Calculated properties

The (11-20) surface of Mg2Cd2S3Te [R3m] (6.3 Å film) was studied in GGA-PBEsol, where its ionization potential equals 5.73 eV.
rhombohedral La1 O1 Sb1 Zn1 [R-3m] was studied in r²SCAN, where its lattice constant a equals 4.271 Å and its lattice constant c equals 33.59 Å.